Q: What does DFT-HSE06 give for a random solid solution of Mg2Ge0.371Si0.629 [Fm-3m, no. 225]?
A: The calculated electronic band gap is 0.5 eV.

Task: estimate the DFT-HSE06 result for a (100)-oriented thiospinel magnesium thiochromite surface (terminated by half a plane of Mg, with 2 S beneath, from the bulk band edges).
Answer: EA 4.1 eV

Q: What does DFT-r2SCAN give for electron self-trapping in Y3CuGeSe7 [P6_3, no. 173] (remark: no self-trapped carrier was found)?
A: The self-trapping energy is 0.00 eV.

Q: What does DFT-r2SCAN give for the (001) surface of PbAlO(BO3) [Pnma] (ending in O over Pb, B, 2 O, O and 2 Al)?
A: The calculated surface bandgap Eg is 2.06 eV.

Q: What does DFT-r2SCAN give for Ga migration by the vacancy mechanism in BeO (wurtzite, on Be's site, paired with a vacancy of Be, charge -1) (remark: this method missed its lab check)?
A: The hopping barrier within the (0 0 1) plane is 1.81 eV.

Q: What does r2SCAN+rVV10 give for Sn4Te5 [P-3m1]?
A: The density of states at the Fermi level with spin-orbit coupling is 0.41 per eV per atom.

Q: What does DFT-HSE06 give for a (021)-oriented YBiO4 surface [C2/c, no. 15] (terminated by half a plane of O, with O, half a plane of O and O beneath, from the bulk band edges)?
A: The EA is 5.2 eV.

Q: What does r2SCAN+rVV10 with HSE06 band edges give for a V_Te center in LaYTe3 [Cmcm, no. 63] (site 8f at 0 0.35 0.56, in the growth that favours it most) (remark: further charges may be stable)?
A: The formation energy ΔEf with the Fermi level at the center of the bandgap is 1.11 eV.

Q: What does r2SCAN+rVV10 give for a (110)-oriented Ga2TeSe2 surface [I4_1md, no. 109] (terminated by half a plane of Se, with Ga beneath)?
A: The mean tensile surface stress (τ11 + τ22)/2 is 0.0 N/m.

Q: What does DFT-r2SCAN give for the (001) surface of Pd3Se [Cmcm] (ending in half a plane of Pd over Pd2Se)?
A: The surface energy σ is 0.9 J/m^2.

Task: estimate the DFT-r2SCAN result for a (100) slab of Zr2Si (dizirconium silicide) [I4/mcm, no. 140] (Zr-terminated, with Si beneath).
Answer: work function φ 2.7 eV

Task: estimate the r2SCAN with HSE06 band edges result for a V_Zn center in ZnAlPSe [R3m, no. 160] (remark: further charges may be stable).
Answer: 0–0 transition energy for electron capture starting from charge state -1 1.41 eV, Franck-Condon shift dFC for capture of an electron by a center of charge -1 0.47 eV, average phonon energy ⟨ħω⟩ for electron trapping at a defect of charge -1 34 meV, lower-bound estimate of the Huang–Rhys parameter S for electron trapping in charge state -1 13.8, classical barrier for nonradiative electron capture in the -1 charge state 0.48 eV and luminescence peak if a centre of charge -1 captures an electron radiatively 0.94 eV

Task: estimate the r2SCAN+rVV10 with HSE06 band edges result for a V_Te center in ordered Mg0.5Cd0.5Te [Pmn2_1, no. 31] (site 2a at 0 0.41 0.88, in the growth that favours it most) (remark: further charges may be stable).
Answer: formation energy ΔEf with the Fermi level at the center of the bandgap 1.95 eV

Q: What does r2SCAN with HSE06 band edges give for a V_Ta center in LaTa3O9 [C2/m, no. 12] (site 4i at 0.42 0 0.26) (remark: further charges may be stable)?
A: The (+3/+2) CTL above the VBM is 0.99 eV, the (+3/+2) CTL below the CBM is 2.80 eV, the (+2/-1) CTL above the VBM is 1.39 eV, the (+2/-1) CTL below the CBM is 2.41 eV, the (-1/-5) CTL above the VBM is 1.70 eV and the (-1/-5) CTL below the CBM is 2.09 eV.

Q: What does r2SCAN+rVV10 give for a random alloy of Cd0.939Pb0.061Te [F-43m]?
A: The formation energy is -0.5 eV per atom.

Task: estimate the r2SCAN with HSE06 band edges result for N on S's site in SrMg2S3 [P-3m1] (site 2d at 1/3 2/3 0.8).
Answer: (+3/+2) CTL above the VBM 0.24 eV, (+3/+2) CTL below the CBM 3.29 eV, (0/-1) CTL above the VBM 1.04 eV and (0/-1) CTL below the CBM 2.50 eV